First-principles data

bare Cu(111) vs. methylated a-SiO2 as a SiOCH model (2.8 nm⁻² Si-CH3, 1.4 nm⁻² OH), initial uptake of HfCl4 after the inhibitor acetic acid (100 Pa; a full layer wherever it stays), 10 Pa precursor partial pressure
functional: transition-state theory on optB88-vdW//r2SCAN+rVV10 (no better than guessing on published processes)
remark: r2SCAN+rVV10 missed its lab check on sticking probabilities; first steps on ideal surfaces, not a film's selectivity; one patch of a glass that a learned potential made; the slab may have a lower form; this approach missed its lab check on selectivity; uptake on Cu(111) is rough
log10 of the uptake rate on Cu(111) over that on SiOCH (250 °C): 4.9